MACE-MPA-0 (machine-learned potential) predicts that SrRu2S4O2 (space group C2) (+2% biaxial (001) strain at constant perpendicular cell length) (remark: doubtful: it relaxed to a cell whose proportions differ from the given one's by over 8%) has an energy relative to the unstrained cell of 3.410 meV/atom and a mean in-plane stress, positive in tension of 1.456 GPa.
r²SCAN predicts that SrPdO3 (space group C2/m) ((010) in-plane biaxial strain of +1%) has an energy relative to the unstrained cell of 1.905 meV/atom and a mean in-plane stress, positive in tension of 2.217 GPa.